{"formula": "W in place of one Pd atom 3.9 Å below the Pd(100) surface", "xc": "r2SCAN+rVV10 on rescaled rev-vdW-DF2 geometries", "remark": "the same calculation in rev-vdW-DF2 missed its lab check on pure metals", "energy to replace one palladium atom with tungsten using the elemental solids as reservoirs [eV]": -1.43}
{"formula": "Si-terminated tetragonal MoSi2(112) with Ru substituted for one first-layer Si atom", "case": "structural relaxation displaces ruthenium from the site", "xc": "rev-vdW-DF2", "remark": "this method missed its lab check on pure metals", "energy to replace one silicon atom with ruthenium using the elemental solids as reservoirs [eV]": 1.46, "segregation energy E_seg with respect to the same type of site at a depth of 4.4 Å (negative if this site is favoured) [eV]": -1.07}
{"formula": "Pt in place of one Si atom 4.4 Å below the Si-terminated C54-TiSi2(111) surface", "case": "axes a < b < c", "xc": "r2SCAN+rVV10 on rescaled rev-vdW-DF2 geometries", "remark": "the same calculation in rev-vdW-DF2 missed its lab check on pure metals; the clean surface is partly reconstructed", "energy to replace one silicon atom with platinum using the elemental solids as reservoirs [eV]": 0.28}
{"formula": "substitutional Cu impurity at a lattice site 4.6 Å beneath the (110) surface of Ta", "xc": "rev-vdW-DF2", "remark": "this method missed its lab check on pure metals", "energy to replace one tantalum atom with copper using the elemental solids as reservoirs [eV]": 0.61}
{"formula": "Ni-terminated δ-Ni2Si(100) with Mg substituted for one Ni atom 3.8 Å below the surface", "case": "lattice parameters b < a < c", "xc": "rev-vdW-DF2", "remark": "this method missed its lab check on pure metals; the clean slab may be magnetic", "incorporation energy of Mg in place of Ni with respect to crystalline Mg and ferromagnetic crystalline Ni [eV]": 1.47}
{"formula": "Ge in place of one Ir atom 2.2 Å below the stepped Ir(211) surface", "xc": "RPBE on rescaled rev-vdW-DF2 geometries", "remark": "the same calculation in rev-vdW-DF2 missed its lab check on pure metals", "energy to replace one iridium atom with germanium using the elemental solids as reservoirs [eV]": 0.13, "segregation energy E_seg with respect to the same type of site at a depth of 4.6 Å (negative if this site is favoured) [eV]": -0.46}
{"formula": "substitutional Si on the W site in amorphous W2N", "case": "averaged over the different sites", "xc": "RPBE on r2SCAN geometries", "remark": "not checked against measurements; a learned potential made the glass", "formation energy of the substitutional atom, bulk Si and W references [eV]": -0.67}
{"formula": "substitutional B impurity at a lattice site 4.6 Å beneath the (110) surface of Nb", "xc": "BEEF-vdW on rescaled rev-vdW-DF2 geometries", "remark": "the same calculation in rev-vdW-DF2 missed its lab check on pure metals", "substitution energy E_sub with BH3 gas minus 3/2 H2 as the B reservoir and solid Nb as the Nb reservoir [eV]": 0.45}